Crystal, Case, Theory, Remark, Result
interfacial Si dangling bond (O₂Si back-bonds) at the Si(111)/SiO₂ interface, "1.4 Å into the amorphous SiO2 from interface 1, total charge 0, reaction: Si• + H2 → Si-H + H", r²SCAN+rVV10, "one path at one site in one model; the released atom ends up bonded, not free; an end point may not be fully relaxed; more than one step, with one saddle converged; the same calculation in HSE06 missed its lab check", "transition-state energy, E_TS, with the bare neutral dangling bond and H₂ in the gas phase as the energy zero 0.50 eV"
"near-interface C dangling bond with three Si back-bonds at SiO₂ on both polar faces of 4H-SiC, in model 4", "0.8 Å into the 4H-SiC from interface 2, the C face, (000-1), of 4H-SiC against SiO2, total charge 0, reaction: C• + H2 → C-H + H", HISS, one path at one site in one model; the same calculation in HSE06 missed its lab check, "transition-state energy, E_TS, with the bare neutral dangling bond and H₂ in the gas phase as the energy zero 1.08 eV; reaction energy from isolated reactants to isolated products 0.10 eV"